Simulation summary

Task: estimate the HSE06-D3(BJ)//r²SCAN+rVV10 result for bis(ethylcyclopentadienyl)ruthenium adsorbed on a full inhibitor layer of (dimethylamino)trimethylsilane (bound by SiMe3(NMe2) + H* → SiC3H9* + C2H7N; 2.5 per nm²), less one molecule per cell, on α-cristobalite SiO2(101) with 4.9 single silanols per nm² (1.63 nm² cell) (remark: not checked against measurements).
Answer: molecular adsorption energy (negative if bound) -0.89 eV

Task: estimate the r²SCAN+rVV10 result for Mo(C6H6)2 adsorbed on bare Ru(0001) (1.01 nm² cell) (remark: a structure isn't fully relaxed; crowded by its periodic images; the adsorbed molecule has a nearly broken bond).
Answer: molecular adsorption energy (negative if bound) -4.47 eV